DFT results

[BLYP] (110)-oriented La2O surface (space group P4/mmm), thickness t = 5.1 Å: electron work function = 1.2 eV